First-principles data

Calculations on the (100) surface of MnFe2Ni3 (C2/m, no. 12) (3.7 Å thin film) with r2SCAN yield a calculated electronic band gap of 0.00 eV.

With HSE06, we obtain for the (111) surface of vacancy-ordered double perovskite Rb2ZrCl6 (Fm-3m) (5.8 Å film) a calculated electronic band gap of 5.15 eV.

Calculations on Sc6InGaAl4N12 (Cm, no. 8) with HSE06 yield a calculated electronic band gap of 3.62 eV.

Calculations on the (010) surface of Hf5Zr2N2 (C2/m, no. 12) (6.6 Å thin film) with HSE06 yield a calculated electronic band gap of 0.00 eV.